Computed values

formula & system & method & remark & result \\
\hline
an isolated pair of neutral Tc and Lu atoms & lowest electronic state found, the interaction energy over the bare nuclei's repulsion & scalar-relativistic r2SCAN & not checked against measurements; r2SCAN's free Tc atom has a configuration that isn't the lowest in CCSD(T) & screening function χ at an internuclear separation of 1.1 Å 0.00304; screening function χ at an internuclear separation of 1.2 Å 0.00197; screening function χ at an internuclear separation of 1.3 Å 0.00126; screening function χ at an internuclear separation of 1.4 Å 0.000775; screening function χ at an internuclear separation of 1.5 Å 0.000451; screening function χ at an internuclear separation of 1.6 Å 0.000241 \\
calcium-doped ZrO₂ in the polar Pca2_1 phase, Ca on 3.12% of cation sites with compensating V_O on 1.56% of O sites & polar-phase (001) in-plane lattice, ε∥ = -1%, this phase in its lowest-energy epitaxial orientation, single quasirandom Zr₃₁CaO₆₃ supercell & r2SCAN & not checked against measurements & theoretical bandgap (counting any defect levels) 4.0 eV \\
GaN (gallium nitride) & complex of a N-site vacancy and B on the Ga site, in the q = +1 charge state & r2SCAN & the vacancy's electrons may be shared out unevenly & mean QTAIM charge q(N) of 3 atoms 2.0 Å from the centre of the defect -1.83 e; mean QTAIM charge q(Ga) of 3 atoms 2.6 Å from the centre of the defect 1.21 e; mean QTAIM charge q(N) of 3 atoms 3.3 Å from the centre of the defect -1.59 e; mean QTAIM charge q(N) of 2 atoms 3.4 Å from the centre of the defect -1.59 e; mean QTAIM charge q(Ga) of 3 atoms 3.8 Å from the centre of the defect 1.61 e; Bader charge on a single N atom at 4.0 Å from the defect centre -1.62 e \\
reaction TiCl4* + SiH3* → TiCl3* + SiH3Cl* on Si-terminated TiSi(210) (axes b < c < a) & - & optB88-vdW//rev-vdW-DF2 & the same calculation in rev-vdW-DF2 missed its lab check & ETS − EIS, with the reactants adsorbed separately as the initial state 0.86 eV \\